Sc3Ga2AlN6 in Cm (+1.6% biaxial strain in the (100) plane, other dimensions held) was studied in PBEsol0, where its calculated smallest direct gap equals 3.986 eV.
delta-TiH2 in Fm-3m (at 3 GPa) was studied in DFT-LDA, where its density of states within about 0.2 eV of the Fermi level equals 0.545 states/eV per atom and its mean Fermi velocity equals 1.997 10⁵ m/s.
Within SCAN, rhombohedral KNbO3 in R3m (+2% biaxial strain in the (0001) plane, other dimensions held) is found to have a mean electron effective mass of 1.13 electron masses.
Within DFT (PBE), B6P in R-3m, #166 is found to have a lowest optical phonon at the zone centre (negative if imaginary) of 328.2 cm⁻¹.
TaSi4C5 in Imm2, #44 was studied in DFT (PBE), where its density equals 5.206 g/cm³, its mean distance to the nearest neighbour equals 1.915 Å, its lattice constant a equals 3.132 Å, its lattice constant b equals 16.07 Å, its lattice constant c equals 4.477 Å and its mean distance from the Ta site to its 4 nearest neighbours equals 2.108 Å.
Within SevenNet-l3i5 (machine-learned potential), TaWN2 in P-3m1, #164 is found to have a volume of 10.6 Å³ per atom.
K2Na2OI2 in I4/mmm was studied in r2SCAN meta-GGA, where its calculated band gap equals 1.98 eV.
Ba2LaNbO6 in Fm-3m, #225 was studied in DFT (PBE), where its lowest optical phonon at the zone centre (negative if imaginary) equals -136.8 cm⁻¹, its mean electronic relative permittivity equals 4.785, its long-wavelength refractive index (mean over directions) equals 2.188 and its birefringence (extraordinary less ordinary index) equals 0.000.